{"formula": "Nb13In3", "sg": "Fm-3", "case": "(201) surface", "xc": "r2SCAN", "surface energy [J m-2]": 2.21}